DFT results

ZrPd2Si2 (zirconium palladium silicide) (No. 36), (010) surface plane, 5.6 Å film
functional: rev-vdW-DF2
E_vac − EF: 4.39 eV

(010)-oriented intermetallic Mg2ZrIr3 surface (No. 65), 13.4 Å film
functional: r2SCAN+SOC
mean density of states in a window of roughly ±0.2 eV centred on EF: 0.495 states/eV per atom

GaLaOSe2 (No. 29), neutral lithium at an interstitial site (Li_i), 40-atom cell, from the pure elements
functional: MS1
remark: doubtful: it includes the strain energy of another functional's geometry
E_f: -0.22 eV

Y2V2O7 (C2/m), (110) surface, 16.0 Å film
functional: optPBE-vdW
EA: 3.15 eV

ZnPbSeTe, free-standing 2D crystal
functional: r2SCAN
remark: doubtful
EA: 4.25 eV

TiP2S6 (No. 146), neutral sulfur vacancy (VS) (site 1 of 2), 36-atom cell, from the pure elements
functional: rVV10
E_f: 1.34 eV

PtSnNb2S8 (platinum tin niobium sulfide), neutral sulfur vacancy (VS) (site 1 of 8) in a sheet, 36-atom cell, from the pure elements
functional: PBEsol
E_f: 1.68 eV

Pt2MoSi2Ge (No. 26)
functional: PBEsol
Debye temperature from elastic constants: 391.6 K

K2PuCl6 (C2/m), F substituting for Cl (2-fold site), 1 in 24
functional: LC-ωPBE
cell spin magnetic moment: 16 μB
largest local magnetic moment (spin contribution): 3.916 μB

(100)-oriented intermetallic Mg4RhNi surface (No. 97), 9.3 Å film
functional: HSE06
remark: doubtful: it includes the strain energy of another functional's geometry
γ_surf: 1.43 J m-2

Ti4Co7Ge6 (Im-3m), Bi substituting for Ge, 1 in 12
functional: r2SCAN
substitution energy: 2.59 eV

Sc2In3AlN6 (scandium indium aluminum nitride) (No. 157), substitutional phosphorus impurity at the nitrogen site (PN) (next to 3 In and 1 Sc), 1 in 18
functional: r2SCAN
unit-cell edge length a: 6.082 Å
unit-cell parameter c: 5.501 Å
doped-site bond distance d_avg, averaged over the 4 nearest neighbours: 2.426 Å
atomic volume change ΔΩ/Ω0: 2.945 %

MgCd4Te5 (magnesium cadmium telluride) (No. 160), (11-20) surface plane, 9.2 Å film
functional: r2SCAN
ionisation energy: 5.66 eV

(001)-oriented intermetallic PtPd8Sn2 surface (No. 71), 17.8 Å film
functional: r2SCAN+SOC
mean density of states in a window of roughly ±0.2 eV centred on EF: 0.549 states/eV per atom

intermetallic Au2Ag2SnBi (No. 107)
functional: LDA
mean density of states in a window of roughly ±0.4 eV centred on EF: 0.342 states/eV per atom

intermetallic Ti4Mo (No. 2), neutral titanium antisite on the molybdenum site (TiMo), 30-atom cell
functional: r2SCAN+SOC
mean density of states in a window of roughly ±0.4 eV centred on EF: 1.309 states/eV per atom

intermetallic Sc5Ir3 (No. 2)
functional: r2SCAN
mean density of states in a window of roughly ±0.4 eV centred on EF: 0.670 states/eV per atom

intermetallic BaZrIr (No. 129)
functional: HSE06
theoretical bandgap energy: 0.00 eV

Ca4Sn2N (calcium tin nitride) (No. 141), substitutional phosphorus impurity at the nitrogen site (PN), 1 in 4
functional: r2SCAN
unit-cell edge length a: 4.985 Å
unit-cell parameter c: 29.16 Å
doped-site bond distance d_avg, averaged over the 6 nearest neighbours: 2.667 Å
atomic volume change ΔΩ/Ω0: 5.411 %

NiSb2 (nickel antimonide) (No. 205), (001) surface plane, 9.3 Å film
functional: HSE12s
remark: doubtful: it includes the strain energy of another functional's geometry
γ_surf: 0.53 J m-2

Zr2Pt2AlBi (I-42d), (110) surface, 8.9 Å film
functional: r2SCAN
γ_surf: 1.71 J m-2

Mg2RuCoSb2 (magnesium ruthenium cobalt antimonide) (No. 15)
functional: SOGGA
mean density of states in a window of roughly ±0.4 eV centred on EF: 0.588 states/eV per atom
spin polarisation near the Fermi level: -0.78 %
largest local magnetic moment (spin contribution): 0.475 μB

Sc3PdGe3 (scandium palladium germanide) (No. 12), (001) surface plane, 12.3 Å film
functional: HSE06
remark: doubtful: it includes the strain energy of another functional's geometry
γ_surf: 1.37 J m-2

Zn4Cd2S2TeSe3 (No. 8)
functional: HSE06
theoretical bandgap energy: 1.76 eV

Fe6CoPd5 (Immm)
functional: r2SCAN
net magnetization: 1.85 μB per atom

(110)-oriented Al3Cu2CoZrHf2 surface (No. 38), 5.6 Å film
functional: WC
mean density of states in a window of roughly ±0.2 eV centred on EF: 0.848 states/eV per atom

(0001)-oriented intermetallic Sc4RhNi2 surface (No. 166), 21.6 Å film
functional: PBEsol
γ_surf: 1.08 J m-2

BaMn3As3 (P63/m), (10-10) surface, 15.0 Å film
functional: HSE06
remark: doubtful: the result may owe much to the strain of another method's geometry
largest local magnetic moment (spin contribution): 3.644 μB

MgGeSbAs (No. 24)
functional: mBEEF
me*: 0.09 m₀

Ga8P3As5 (No. 8), neutral phosphorus vacancy (VP) (site 1 of 3), 32-atom cell, from the pure elements
functional: HSE06
remark: doubtful: it includes the strain energy of another functional's geometry
E_f: 3.46 eV

IrPdSi (iridium palladium silicide) (No. 216), neutral iridium antisite on the silicon site (IrSi), 48-atom cell
functional: PBEsol
mean density of states in a window of roughly ±0.4 eV centred on EF: 0.421 states/eV per atom

BeZnTe2 (beryllium zinc telluride) (No. 8), (010) surface plane, 6.2 Å film
functional: r2SCAN
γ_surf: 0.38 J m-2